* KCu3Se2 in C2/m, neutral Se vacancy (6-fold site), 36 atoms per supercell, pure elements as reference: SCAN+rVV10 (remark: doubtful: it includes the strain energy of another functional's geometry) E_f 2.38 eV